Pt1 Rh2 V3 [P4/mmm], (110) facet, 7.6 Å film; HSE06 hybrid DFT (remark: doubtful: it includes the strain energy of another functional's geometry); surface energy 2.77 J/m2
Ag8 Ge1 [I4/mmm]; PET-OMat-S (machine-learned potential) (remark: without LO-TO splitting); ω<sub>max</sub>(Γ) 136 cm⁻¹
Cd1 Se1 Te2 Zn2 [I-4m2], neutral zinc monovacancy (V<sub>Zn</sub>), 30-atom cell; r2SCAN meta-GGA; average nearest-neighbor outward relaxation at the defect site -0.082 Å; maximum host-atom displacement 0.229 Å
C2 P1 S3 Y6 [C2/m], (010) facet, 5.6 Å film; r2SCAN meta-GGA; surface energy 1.98 J/m2
Al6 Co1 Ni1 [R3m], (11-20) facet, 6.9 Å film; BEEF-vdW; DOS near E<sub>F</sub> (about ±0.2 eV) 0.666 states/eV per atom; spin polarisation near the Fermi level -32.94 %; largest atomic spin magnetic moment 1.642 μ_B
Hf2 N3 Y2 [C2/m], (001) facet, 16.4 Å film; HSE06 hybrid DFT; theoretical band gap 0.00 eV
Sc1 Se4 Y4 [I4/m], yttrium-site lanthanum (La<sub>Y</sub>), 1 in 16; r2SCAN meta-GGA; DOS near E<sub>F</sub> (about ±0.4 eV) 0.639 states/eV per atom
Ca2 Ir4 Si3 Ta1 [P-4m2], neutral silicon on the iridium site (Si<sub>Ir</sub>) (site 1 of 3), 30-atom cell, from the pure elements; SevenNet-l3i5 (machine-learned potential); E<sub>f</sub> 1.55 eV
BeZn3Te3S [R3m]; SCAN+rVV10 (remark: doubtful: the cell isn't fully relaxed); m<sub>e</sub>* 0.25 m₀
Zr4GaPN2 [P-6m2], C substituting for N, 1 in 8; DFT (PBEsol); DOS near E<sub>F</sub> (about ±0.4 eV) 0.269 states/eV per atom
Se4 Sn1 Zr1, free-standing 2D crystal; HSE06 hybrid DFT; theoretical largest eigenvalue gap in the neighborhood of the Fermi level 1.581 eV; theoretical energy separation between the highest filled and lowest empty states 1.581 eV
Ge2 Ni2 Np1 [I4/mmm]; r2SCAN meta-GGA (remark: not the ground state); DOS near E<sub>F</sub> (about ±0.2 eV) 1.017 states/eV per atom; spin polarisation near the Fermi level -5.19 %; largest atomic spin magnetic moment 3.754 μ_B